Calculated properties

With r2SCAN, we obtain for RbBF4(110) surface (No. 62) a γ_surf of 0.2 J/m2.
Calculations on the (11-21) surface of Nb2Fe3Al (P63/mmc) with r2SCAN yield a γ_surf of 2.6 J/m2.
With r2SCAN+rVV10, we obtain for Tl2Re3Cl18(-332) surface (No. 1) (remark: may be polar) a γ_surf of 0.2 J/m2.
Calculations on NiV2Cl6(001) surface (No. 12) with r2SCAN+U yield a γ_surf of 0.0 J/m2.
Calculations on NaSbO3(101) surface (No. 80) with r2SCAN yield a γ_surf of 0.5 J/m2.
With r2SCAN, we obtain for V3CP(001) surface (No. 62) a γ_surf of 2.2 J/m2.
Calculations on CrRu6Ga4Al(132) surface (No. 71) with r2SCAN yield a γ_surf of 2.1 J/m2.
Calculations on Mo3Mn(103) surface (No. 123) with r2SCAN yield a γ_surf of 2.8 J/m2.
With r2SCAN, we obtain for NaLiLu2(NO3)8(001) surface (No. 1) a γ_surf of 0.2 J/m2.
With r2SCAN, we obtain for Ba4Ni2O7(100) surface (No. 12) a γ_surf of 0.4 J/m2.
Calculations on Ca6Pt5RhF24(010) surface (No. 2) with r2SCAN yield a γ_surf of 0.6 J/m2.
Calculations on Y3FeNi(001) surface (No. 12) (without spin polarization) with LDA yield a γ_surf of 0.8 J/m2.